First-principles data

At the DFT (r2SCAN) level, CuAgLi4 in Amm2 shows a mean distance from Li to its 12 nearest neighbours of 2.782 Å. At the DFT (r2SCAN) level, Li5Lu in C2/m shows a mean distance from Li to its 12 nearest neighbours of 3.158 Å.